Computed values

* Ba2Ag3Zn2 (Cmcm): DFT (r2SCAN) unscreened plasma frequency 3.14 eV, root-mean-square Fermi velocity 4.20 ×10⁵ m/s, ρ_0λ product 23.3 ×10⁻¹⁶ Ω m², lowest free-carrier plasma energy 2.56 eV, maximum plasma frequency 3.47 eV, product of resistivity and electron mean free path along the most favourable axis 19.6 ×10⁻¹⁶ Ω m²
* ScCoPdGa (F-43m): DFT (r2SCAN) unscreened plasma frequency 4.04 eV, root-mean-square Fermi velocity 5.51 ×10⁵ m/s, ρ_0λ product 17.0 ×10⁻¹⁶ Ω m²
* V2CrRh9 (P4/mmm): DFT (r2SCAN) unscreened plasma frequency 4.94 eV, root-mean-square Fermi velocity 4.01 ×10⁵ m/s, ρ_0λ product 9.00 ×10⁻¹⁶ Ω m², lowest free-carrier plasma energy 4.43 eV, maximum plasma frequency 5.18 eV, product of resistivity and electron mean free path along the most favourable axis 8.24 ×10⁻¹⁶ Ω m²
* SmPt4In (F-43m): DFT (r2SCAN) unscreened plasma frequency 3.58 eV, root-mean-square Fermi velocity 4.02 ×10⁵ m/s, ρ_0λ product 16.2 ×10⁻¹⁶ Ω m²
* PdPtAu2 (R3m): DFT (r2SCAN) unscreened plasma frequency 6.19 eV, root-mean-square Fermi velocity 6.77 ×10⁵ m/s, ρ_0λ product 9.20 ×10⁻¹⁶ Ω m², lowest free-carrier plasma energy 5.20 eV, maximum plasma frequency 6.63 eV, product of resistivity and electron mean free path along the most favourable axis 7.54 ×10⁻¹⁶ Ω m²
* LaCeVN4 (Cmcm): DFT (r2SCAN) unscreened plasma frequency 1.07 eV, root-mean-square Fermi velocity 2.63 ×10⁵ m/s, ρ_0λ product 139 ×10⁻¹⁶ Ω m², lowest free-carrier plasma energy 0.78 eV, maximum plasma frequency 1.25 eV, product of resistivity and electron mean free path along the most favourable axis 121 ×10⁻¹⁶ Ω m²
* MgCoSn4 (P4/mmm): DFT (r2SCAN) unscreened plasma frequency 4.45 eV, root-mean-square Fermi velocity 6.02 ×10⁵ m/s, ρ_0λ product 16.3 ×10⁻¹⁶ Ω m², lowest free-carrier plasma energy 3.89 eV, maximum plasma frequency 4.70 eV, product of resistivity and electron mean free path along the most favourable axis 14.9 ×10⁻¹⁶ Ω m²
* Ag5Br7 (P-1): r²SCAN+rVV10 unscreened plasma frequency 2.07 eV, root-mean-square Fermi velocity 2.78 ×10⁵ m/s, ρ_0λ product 34.6 ×10⁻¹⁶ Ω m², lowest free-carrier plasma energy 0.69 eV, maximum plasma frequency 3.41 eV, product of resistivity and electron mean free path along the most favourable axis 13.3 ×10⁻¹⁶ Ω m²
* SrCa2Au6 (Immm): DFT (r2SCAN) unscreened plasma frequency 4.32 eV, root-mean-square Fermi velocity 7.56 ×10⁵ m/s, ρ_0λ product 21.4 ×10⁻¹⁶ Ω m², lowest free-carrier plasma energy 3.92 eV, maximum plasma frequency 4.55 eV, product of resistivity and electron mean free path along the most favourable axis 19.6 ×10⁻¹⁶ Ω m²
* gallium bismuthide (C2/m): r²SCAN+rVV10 unscreened plasma frequency 8.73 eV, root-mean-square Fermi velocity 14.0 ×10⁵ m/s, ρ_0λ product 9.49 ×10⁻¹⁶ Ω m², lowest free-carrier plasma energy 6.03 eV, maximum plasma frequency 9.86 eV, product of resistivity and electron mean free path along the most favourable axis 7.68 ×10⁻¹⁶ Ω m²
* LaMgPd (Pnma): DFT (r2SCAN) unscreened plasma frequency 3.36 eV, root-mean-square Fermi velocity 3.83 ×10⁵ m/s, ρ_0λ product 18.0 ×10⁻¹⁶ Ω m², lowest free-carrier plasma energy 2.51 eV, maximum plasma frequency 4.06 eV, product of resistivity and electron mean free path along the most favourable axis 12.5 ×10⁻¹⁶ Ω m²
* SrCa2Zn3 (P4/mmm): DFT (r2SCAN) unscreened plasma frequency 5.20 eV, root-mean-square Fermi velocity 6.32 ×10⁵ m/s, ρ_0λ product 13.0 ×10⁻¹⁶ Ω m², lowest free-carrier plasma energy 4.67 eV, maximum plasma frequency 5.45 eV, product of resistivity and electron mean free path along the most favourable axis 11.7 ×10⁻¹⁶ Ω m²
* CuAu3 (I4/mmm): DFT (r2SCAN) unscreened plasma frequency 7.90 eV, root-mean-square Fermi velocity 12.0 ×10⁵ m/s, ρ_0λ product 9.89 ×10⁻¹⁶ Ω m², lowest free-carrier plasma energy 7.46 eV, maximum plasma frequency 8.71 eV, product of resistivity and electron mean free path along the most favourable axis 8.22 ×10⁻¹⁶ Ω m²
* ZnCr2Te4 (Fd-3m): r²SCAN+rVV10 unscreened plasma frequency 0.28 eV, root-mean-square Fermi velocity 2.24 ×10⁵ m/s, spin polarization P of the electric current -48 %
* Pd3Al7 (Im-3m): DFT (r2SCAN) unscreened plasma frequency 4.55 eV, root-mean-square Fermi velocity 7.10 ×10⁵ m/s, ρ_0λ product 18.3 ×10⁻¹⁶ Ω m²
* Mg3Ir2In3 (P-62m): DFT (r2SCAN) unscreened plasma frequency 5.54 eV, root-mean-square Fermi velocity 7.78 ×10⁵ m/s, ρ_0λ product 13.5 ×10⁻¹⁶ Ω m², lowest free-carrier plasma energy 4.45 eV, maximum plasma frequency 6.01 eV, product of resistivity and electron mean free path along the most favourable axis 12.3 ×10⁻¹⁶ Ω m²
* TaVRu (I4mm): DFT (r2SCAN) unscreened plasma frequency 4.19 eV, root-mean-square Fermi velocity 3.95 ×10⁵ m/s, ρ_0λ product 12.5 ×10⁻¹⁶ Ω m², lowest free-carrier plasma energy 3.36 eV, maximum plasma frequency 4.55 eV, product of resistivity and electron mean free path along the most favourable axis 10.6 ×10⁻¹⁶ Ω m²
* Ca2Al2Ge3 (C2/m): DFT (r2SCAN) unscreened plasma frequency 2.38 eV, root-mean-square Fermi velocity 3.96 ×10⁵ m/s, ρ_0λ product 36.6 ×10⁻¹⁶ Ω m², lowest free-carrier plasma energy 1.75 eV, maximum plasma frequency 3.02 eV, product of resistivity and electron mean free path along the most favourable axis 23.0 ×10⁻¹⁶ Ω m²
* Ta3Sb2S6 (P6_3/mcm): DFT (r2SCAN) unscreened plasma frequency 2.58 eV, root-mean-square Fermi velocity 4.23 ×10⁵ m/s, ρ_0λ product 33.3 ×10⁻¹⁶ Ω m², lowest free-carrier plasma energy 2.49 eV, maximum plasma frequency 2.62 eV, product of resistivity and electron mean free path along the most favourable axis 27.9 ×10⁻¹⁶ Ω m²
* Sc3AuZn (Cmcm): DFT (r2SCAN) unscreened plasma frequency 2.66 eV, root-mean-square Fermi velocity 3.03 ×10⁵ m/s, ρ_0λ product 23.5 ×10⁻¹⁶ Ω m², lowest free-carrier plasma energy 1.23 eV, maximum plasma frequency 3.19 eV, product of resistivity and electron mean free path along the most favourable axis 17.1 ×10⁻¹⁶ Ω m²
* CrFeAs2 (Pnnm): DFT (r2SCAN) unscreened plasma frequency 2.97 eV, root-mean-square Fermi velocity 3.33 ×10⁵ m/s, ρ_0λ product 22.5 ×10⁻¹⁶ Ω m², lowest free-carrier plasma energy 2.50 eV, maximum plasma frequency 3.19 eV, product of resistivity and electron mean free path along the most favourable axis 20.1 ×10⁻¹⁶ Ω m²
* MgZrRhZn (F-43m): DFT (r2SCAN) unscreened plasma frequency 4.63 eV, root-mean-square Fermi velocity 4.71 ×10⁵ m/s, ρ_0λ product 11.0 ×10⁻¹⁶ Ω m²
* CsPd2Bi (Pmmn): r²SCAN+rVV10 unscreened plasma frequency 3.95 eV, root-mean-square Fermi velocity 5.59 ×10⁵ m/s, ρ_0λ product 20.7 ×10⁻¹⁶ Ω m², lowest free-carrier plasma energy 0.70 eV, maximum plasma frequency 5.19 eV, product of resistivity and electron mean free path along the most favourable axis 11.7 ×10⁻¹⁶ Ω m²
* Sr2RhPd4Sb3 (P-4m2): DFT (r2SCAN) unscreened plasma frequency 3.71 eV, root-mean-square Fermi velocity 4.13 ×10⁵ m/s, ρ_0λ product 15.3 ×10⁻¹⁶ Ω m², lowest free-carrier plasma energy 2.12 eV, maximum plasma frequency 4.29 eV, product of resistivity and electron mean free path along the most favourable axis 11.8 ×10⁻¹⁶ Ω m²